First-principles data

an isolated pair of neutral Rb and Hg atoms, lowest electronic state found, spin-unrestricted by scalar-relativistic r²SCAN => N$_α$ − N$_β$ at R = 0.35 Å 3, N$_α$ − N$_β$ at R = 0.4 Å 5, N$_α$ − N$_β$ at R = 0.45 Å 3, N$_α$ − N$_β$ at R = 0.5 Å 3, N$_α$ − N$_β$ at R = 0.6 Å 3, N$_α$ − N$_β$ at R = 0.7 Å 3
isolated neutral Al–Ta atom pair, lowest-energy state found, separate α and β spatial orbitals by scalar-relativistic MP2 (remark: less sure, as one determinant describes the pair poorly; unlike r2SCAN's) => N$_α$ − N$_β$ at R = 2 Å 6
isolated neutral He–O atom pair, lowest-energy state found, separate α and β spatial orbitals by scalar-relativistic r²SCAN => N$_α$ − N$_β$ at R = 2 Å 2, N$_α$ − N$_β$ at R = 2.2 Å 2, N$_α$ − N$_β$ at R = 2.4 Å 2
isolated neutral Tc–Sb atom pair, lowest-energy state found, separate α and β spatial orbitals by scalar-relativistic r²SCAN => N$_α$ − N$_β$ at R = 1.5 Å 2, N$_α$ − N$_β$ at R = 1.6 Å 2, N$_α$ − N$_β$ at R = 1.8 Å 2, N$_α$ − N$_β$ at R = 2 Å 2
isolated neutral C–Te atom pair, lowest-energy state found, separate α and β spatial orbitals by scalar-relativistic r²SCAN => N$_α$ − N$_β$ at R = 1.6 Å 0.00, N$_α$ − N$_β$ at R = 1.8 Å 0.00
isolated neutral Cr–As atom pair, lowest-energy state found, separate α and β spatial orbitals by scalar-relativistic r²SCAN => N$_α$ − N$_β$ at R = 1.3 Å 5, N$_α$ − N$_β$ at R = 1.4 Å 3, N$_α$ − N$_β$ at R = 1.5 Å 3, N$_α$ − N$_β$ at R = 1.6 Å 3
isolated neutral B–Br atom pair, lowest-energy state found, separate α and β spatial orbitals by scalar-relativistic r²SCAN => N$_α$ − N$_β$ at R = 0.9 Å 0.00, N$_α$ − N$_β$ at R = 1 Å 0.00, N$_α$ − N$_β$ at R = 1.1 Å 0.00, N$_α$ − N$_β$ at R = 1.2 Å 0.00, N$_α$ − N$_β$ at R = 1.3 Å 0.00, N$_α$ − N$_β$ at R = 1.4 Å 0.00
isolated neutral Rb–Ir atom pair, lowest-energy state found, separate α and β spatial orbitals by scalar-relativistic Hartree-Fock (remark: unlike r2SCAN's) => N$_α$ − N$_β$ at R = 0.35 Å 2
an isolated pair of neutral O and Ir atoms, lowest electronic state found, spin-unrestricted by scalar-relativistic r²SCAN => N$_α$ − N$_β$ at R = 1.1 Å 1, N$_α$ − N$_β$ at R = 1.2 Å 1, N$_α$ − N$_β$ at R = 1.3 Å 1, N$_α$ − N$_β$ at R = 1.4 Å 1, N$_α$ − N$_β$ at R = 1.5 Å 1
isolated neutral He–Ir atom pair, lowest-energy state found, separate α and β spatial orbitals by scalar-relativistic Hartree-Fock (remark: unlike r2SCAN's) => N$_α$ − N$_β$ at R = 1.5 Å 3, N$_α$ − N$_β$ at R = 1.6 Å 3
isolated neutral Ar–Ni atom pair, lowest-energy state found, separate α and β spatial orbitals by scalar-relativistic r²SCAN (remark: spin-contaminated, so the true ground state's may differ) => N$_α$ − N$_β$ at R = 1.8 Å 0.00
isolated neutral He–Mg atom pair, lowest-energy state found, separate α and β spatial orbitals by scalar-relativistic MP2 (remark: unlike r2SCAN's) => N$_α$ − N$_β$ at R = 0.45 Å 0.00
isolated neutral As–Nb atom pair, lowest-energy state found, separate α and β spatial orbitals by scalar-relativistic Hartree-Fock (remark: unlike r2SCAN's) => N$_α$ − N$_β$ at R = 0.3 Å 0.00, N$_α$ − N$_β$ at R = 1.2 Å 4, N$_α$ − N$_β$ at R = 1.6 Å 4
isolated neutral Be–Al atom pair, lowest-energy state found, separate α and β spatial orbitals by scalar-relativistic r²SCAN => N$_α$ − N$_β$ at R = 0.05 Å 1, N$_α$ − N$_β$ at R = 0.07 Å 1, N$_α$ − N$_β$ at R = 0.1 Å 1, N$_α$ − N$_β$ at R = 0.125 Å 1, N$_α$ − N$_β$ at R = 0.15 Å 1, N$_α$ − N$_β$ at R = 0.2 Å 1
isolated neutral N–Ru atom pair, lowest-energy state found, separate α and β spatial orbitals by scalar-relativistic r²SCAN => N$_α$ − N$_β$ at R = 1 Å 1, N$_α$ − N$_β$ at R = 1.1 Å 1, N$_α$ − N$_β$ at R = 1.2 Å 1, N$_α$ − N$_β$ at R = 1.3 Å 1, N$_α$ − N$_β$ at R = 1.4 Å 1
isolated neutral V–Co atom pair, lowest-energy state found, separate α and β spatial orbitals by scalar-relativistic CCSD(T) (remark: unlike r2SCAN's) => N$_α$ − N$_β$ at R = 1.8 Å 0.00
an isolated pair of neutral Al and Ru atoms, lowest electronic state found, spin-unrestricted by scalar-relativistic MP2 (remark: unlike r2SCAN's) => N$_α$ − N$_β$ at R = 2 Å 3
isolated neutral O–Pd atom pair, lowest-energy state found, separate α and β spatial orbitals by scalar-relativistic r²SCAN => N$_α$ − N$_β$ at R = 0.2 Å 2, N$_α$ − N$_β$ at R = 0.25 Å 2, N$_α$ − N$_β$ at R = 0.3 Å 2, N$_α$ − N$_β$ at R = 0.35 Å 2, N$_α$ − N$_β$ at R = 0.4 Å 2, N$_α$ − N$_β$ at R = 0.45 Å 2
an isolated pair of neutral Ar and Zr atoms, lowest electronic state found, spin-unrestricted by scalar-relativistic r²SCAN => N$_α$ − N$_β$ at R = 0.7 Å 2, N$_α$ − N$_β$ at R = 0.8 Å 2, N$_α$ − N$_β$ at R = 0.9 Å 2, N$_α$ − N$_β$ at R = 1 Å 2, N$_α$ − N$_β$ at R = 1.1 Å 4, N$_α$ − N$_β$ at R = 2.2 Å 4
isolated neutral Co–Tc atom pair, lowest-energy state found, separate α and β spatial orbitals by scalar-relativistic ωB97M-V (remark: unlike r2SCAN's) => N$_α$ − N$_β$ at R = 0.35 Å 0.00, N$_α$ − N$_β$ at R = 0.6 Å 2, N$_α$ − N$_β$ at R = 1.5 Å 0.00, N$_α$ − N$_β$ at R = 1.8 Å 6
isolated neutral V–Br atom pair, lowest-energy state found, separate α and β spatial orbitals by scalar-relativistic CCSD(T) (remark: less sure, as one determinant describes the pair poorly; unlike r2SCAN's) => N$_α$ − N$_β$ at R = 1.6 Å 2
isolated neutral Mn–Pt atom pair, lowest-energy state found, separate α and β spatial orbitals by scalar-relativistic ωB97M-V (remark: unlike r2SCAN's) => N$_α$ − N$_β$ at R = 1.4 Å 1
isolated neutral Mn–Rb atom pair, lowest-energy state found, separate α and β spatial orbitals by scalar-relativistic MP2 (remark: unlike r2SCAN's) => N$_α$ − N$_β$ at R = 0.35 Å 2, N$_α$ − N$_β$ at R = 2.6 Å 6, N$_α$ − N$_β$ at R = 2.8 Å 6, N$_α$ − N$_β$ at R = 3 Å 6
isolated neutral Ta–Ir atom pair, lowest-energy state found, separate α and β spatial orbitals by scalar-relativistic PBE0 (remark: unlike r2SCAN's) => N$_α$ − N$_β$ at R = 0.45 Å 0.00, N$_α$ − N$_β$ at R = 1.6 Å 2
isolated neutral As–In atom pair, lowest-energy state found, separate α and β spatial orbitals by scalar-relativistic r²SCAN (remark: spin-contaminated, so the true ground state's may differ) => N$_α$ − N$_β$ at R = 0.4 Å 0.00, N$_α$ − N$_β$ at R = 0.7 Å 0.00
isolated neutral Re–Bi atom pair, lowest-energy state found, separate α and β spatial orbitals by scalar-relativistic LDA (remark: unlike r2SCAN's) => N$_α$ − N$_β$ at R = 0.45 Å 2, N$_α$ − N$_β$ at R = 1.5 Å 0.00, N$_α$ − N$_β$ at R = 1.8 Å 2
isolated neutral N–Ca atom pair, lowest-energy state found, separate α and β spatial orbitals by scalar-relativistic r²SCAN => N$_α$ − N$_β$ at R = 0.9 Å 1, N$_α$ − N$_β$ at R = 1 Å 1, N$_α$ − N$_β$ at R = 1.1 Å 1, N$_α$ − N$_β$ at R = 1.2 Å 1, N$_α$ − N$_β$ at R = 1.3 Å 1, N$_α$ − N$_β$ at R = 1.4 Å 1
an isolated pair of neutral Be and Nb atoms, lowest electronic state found, spin-unrestricted by scalar-relativistic ωB97M-V (remark: unlike r2SCAN's) => N$_α$ − N$_β$ at R = 0.4 Å 1, N$_α$ − N$_β$ at R = 1.6 Å 1
isolated neutral I–Ba atom pair, lowest-energy state found, separate α and β spatial orbitals by scalar-relativistic r²SCAN => N$_α$ − N$_β$ at R = 2.6 Å 1
isolated neutral He–Ag atom pair, lowest-energy state found, separate α and β spatial orbitals by scalar-relativistic r²SCAN => N$_α$ − N$_β$ at R = 0.07 Å 1, N$_α$ − N$_β$ at R = 0.1 Å 1, N$_α$ − N$_β$ at R = 0.125 Å 1, N$_α$ − N$_β$ at R = 0.15 Å 1, N$_α$ − N$_β$ at R = 0.2 Å 1, N$_α$ − N$_β$ at R = 0.25 Å 1
isolated neutral Xe–Pt atom pair, lowest-energy state found, separate α and β spatial orbitals by scalar-relativistic Hartree-Fock (remark: unlike r2SCAN's) => N$_α$ − N$_β$ at R = 0.6 Å 4, N$_α$ − N$_β$ at R = 0.7 Å 2, N$_α$ − N$_β$ at R = 1 Å 2
isolated neutral Sc–Ga atom pair, lowest-energy state found, separate α and β spatial orbitals by scalar-relativistic r²SCAN => N$_α$ − N$_β$ at R = 0.6 Å 4, N$_α$ − N$_β$ at R = 0.7 Å 4, N$_α$ − N$_β$ at R = 0.8 Å 4, N$_α$ − N$_β$ at R = 0.9 Å 4, N$_α$ − N$_β$ at R = 1 Å 4, N$_α$ − N$_β$ at R = 1.1 Å 0.00